Al2NP [R3m], fixed Ga2NP cell by DFT (PBEsol) -> mean NN distance 2.048 Å, average distance from the Al site to its first coordination shell 2.111 Å
SnAg [P-6m2], fixed AgAl cell by DFT (PBEsol) -> mean NN distance 2.762 Å, mean distance d_avg of the 12 nearest atoms from the Sn site 2.842 Å
ordered Sc0.5Al0.5N [P3m1], fixed GaAlN2 cell by DFT (PBEsol) -> mean NN distance 1.886 Å, mean distance d_avg of the 4 nearest atoms from the Sc site 1.979 Å
Al2Ta [Fm-3m], fixed MoAl2 cell by DFT (PBE) -> mean NN distance 2.636 Å, mean distance d_avg of the 8 nearest atoms from the Ta site 2.636 Å